formula & theory & remark & E$_{a}$ from the adsorbed reactant [eV] \\
\hline
CH$_{3}$C(CH)C(CH$_{2}$)CH$_{3}$* → CH$_{3}$C(C)C(CH$_{2}$)CH$_{3}$* + H* on Ru(0001) & optB88-vdW//rev-vdW-DF2 & the same calculation in rev-vdW-DF2 missed its lab check & 0.27 \\
Al(CH$_{3}$)F* → Al(CH$_{3}$)* + F* on Mo(321) & r2SCAN+rVV10//rev-vdW-DF2 & the same calculation in rev-vdW-DF2 missed its lab check & 0.10 \\